Task: estimate the a collision-limit estimate on ωB97M(2)//PBE0-D3(BJ) result for the gas-phase reaction RuCl3 → RuCl2 + Cl (remark: not checked against measurements; spin-orbit coupling is treated only roughly).
Answer: log10 of the upper-bound first-order rate constant (s⁻¹) in the high-pressure limit at 200 °C -11.2, log10 of the upper-bound first-order rate constant (s⁻¹) in the high-pressure limit at 300 °C -6.6 and log10 of the upper-bound first-order rate constant (s⁻¹) in the high-pressure limit at 400 °C -3.3

Task: estimate the RPBE//r2SCAN+rVV10 result for the reaction GeH4(g) → GeH3* + H* (dissociative adsorption) at the two atoms of one dimer (bare Si and bare Si) on bare Si(001)-2×1 surface with one C atom buried just below the reaction site (2.36 nm² cell) (remark: r2SCAN+rVV10 missed its lab check on barriers; a barrierless path may exist).
Answer: activation energy from the adsorbed state 0.18 eV, apparent barrier referenced to separated reactants 0.29 eV, reverse reaction barrier 2.25 eV and maximum uphill energy along the reaction pathway, from any state to any later one 0.29 eV

Q: What does harmonic transition-state theory on r2SCAN+rVV10//rev-vdW-DF2 give for *SiHF2 → *SiF2 + *H on the Co/Si-terminated CoSi(100) facet (remark: the same calculation in rev-vdW-DF2 missed its lab check on barriers; a stray imaginary mode, so a lower structure may lie near; no saddle was found on the path; the slab's lower magnetic state isn't used)?
A: The base-10 logarithm of the forward reaction rate constant in s⁻¹ at 200 °C is 9.8, the base-10 logarithm of the forward reaction rate constant in s⁻¹ at 300 °C is 10.6, the base-10 logarithm of the forward reaction rate constant in s⁻¹ at 400 °C is 11.2 and the base-10 logarithm of the per-site reverse rate constant in s⁻¹ at 300 °C and unit coverages is 13.1.

Task: estimate the transition-state theory on r2SCAN+rVV10 result for the reaction Ru(EtCp)* + H2 → RuH(EtCp)* + H* (with that H on an atom that held the fragment) on hydroxylated monoclinic ZrO2(-111), with 4.5 bridging OH per nm², carrying the product of O-H* + Ru(EtCp)2 → O-Ru(EtCp)* + EtCpH (1.33 nm² cell, gas at 10 Pa) (remark: not checked against measurements; the precursor's own reaction is doubtful; the product can fall back, so it assumes a further step that takes 1 s).
Answer: log10(net TOF / s⁻¹) at 150 °C, without competing reactions -13.3, log10(net TOF / s⁻¹) at 250 °C, without competing reactions -12.8, log10(net TOF / s⁻¹) at 350 °C, without competing reactions -12.4 and log10(net TOF / s⁻¹) at 450 °C, without competing reactions -12.1